Computed values

TPSS gives rhombohedral As3 Ga1 In4 Sb2 (space group R3m) (remark: doubtful: it includes the strain energy of another functional's geometry) an enthalpy of formation of -0.1 eV atom⁻¹.